When Ca2HgP2 in I4/mmm, tetragonal is calculated with DFT-PBEsol, the C11 is 79.06 GPa, the C12 is 30.63 GPa, the C13 is 6.81 GPa, the C33 is 113.8 GPa and the C44 is -0.99 GPa.

We ran vdW-DF-cx on ordered W0.5Mo0.5S2 in P-6m2, hexagonal and found that its theoretical lowest direct band-gap energy E_dir is 1.561 eV. In experiments on W0.5Mo0.5S2 (alloy, P63/mmc), the smallest direct gap is 1.86 eV (300 K, A exciton transition energy, exciton binding not added).

When TiPd2 in I4/mmm is calculated with vdW-DF2 (remark: without LO-TO splitting), the top zone-centre optical mode is 189 1/cm.

We ran LAK on KLiSe in P4/nmm, tetragonal and found that its theoretical bandgap energy is 3.6 eV.

When P2V in C2/m, monoclinic is calculated with DFT-PBEsol, the electronic DOS in a window of about ±0.2 eV centered on the Fermi energy is 0.172 states/eV per atom, the Voigt–Reuss–Hill shear modulus is 131.9 GPa, the isotropic Young's modulus in the Voigt–Reuss–Hill (VRH) scheme is 313.7 GPa, the νH is 0.189, the longitudinal sound velocity vl (polycrystalline) is 8.545 km s⁻¹ and the polycrystalline shear wave velocity is 5.290 km s⁻¹.

When CdAlSiN3 in P21 (+3% biaxial strain in the (100) plane) is calculated with HSE06+BSE, the real part of the complex refractive index at 589 nm with excitonic effects is 2.329.

We ran rVV10 on GeSe2 in I-42d, tetragonal (-1.5% (110) biaxial strain) (remark: doubtful: it relaxed to a cell whose proportions differ from the given one's by over 8%) and found that its average volume per atom is 27 A^3/atom.

When Hg2Zn3Se4Te in R3m (at 6 GPa) is calculated with Stillinger-Weber (force field), the average volume per atom is 24 A^3/atom.